α-GaN, Ni<sub>Ga</sub>, charge 0, spin 3/2, about C3v symmetry, nucleus: Ga with 4 N at 1.94 to 1.96 Å, 3.17 Å from the atom with the most spin, mean of 3 alike, the lower in isotropic coupling's size of 2 such by PBEsol on HSE06 geometries (remark: the isotropic part lacks core polarization) -> isotropic hf interaction constant a of ⁶⁹Ga -0.73 MHz, b(⁶⁹Ga) (axial hf term, A∥ = a + 2b) 1.17 MHz